First-principles data

CaGa2As2 (P63/mmc), In substituting for Ga, 1 in 28; MACE-MPA-0+D3(BJ) (machine-learned potential); ΔE_sub 0.36 eV